## tetragonal Cs2CaCl4 (I4/mmm, no. 139)
r2SCAN+rVV10 results
formation energy per atom: -2.58 eV/atom